Simulation summary

When one impact of a neutral 25 eV Ar atom on β-phase Si3N4(0001) bearing NH2 and NH at 6.0 and 6.0 per nm², after addition of HCl at 5.3 per nm² (normal incidence, aimed 0.1 Å from the highest Si atom, on a line passing 1.22 Å from H 4.1 Å above the top and 0.33 Å from H 3.1 Å above the top, slab at 0 K, depth measured below the host's highest atom, negative above it) is calculated with r2SCAN molecular dynamics (remark: the total energy wasn't well conserved; one trajectory, not a mean), the kinetic energy of the slab (at 1.2 fs) is 0.00 eV, the kinetic energy of the slab (at 7.1 fs) is 0.00 eV, the kinetic energy of the slab (at 13 fs) is 0.02 eV, the kinetic energy of the slab (at 19 fs) is 0.65 eV, the kinetic energy of the slab (at 24 fs) is 3.67 eV and the kinetic energy of the slab (at 26.5 fs) is 6.39 eV.